Computed values

formula; system; functional; remark; saddle-point energy with respect to the gaseous reactant [eV]
HCOOH* → HCO* + OH* on C2H5/Ru(10-15) (C2H5 precoverage = 5.9 nm⁻²); lateral cell area: 1.35 nm²; RPBE//rev-vdW-DF2; "the layer has a lower arrangement that the search missed; the barrier may be too high, as the path starts above the reactants' lowest state; the layer rearranges into a higher form than its reference, and a lower one may exist; the search may have missed a lower arrangement of the layer; any barrier to entering the layer is left out"; 1.77